Simulation summary

Q: What does r2SCAN+SOC give for In_Sb in Zr5Sb3As [#193] (1 in every 12 substituted)?
A: The density of states within about 0.4 eV of the Fermi level is 0.501 states/eV per atom.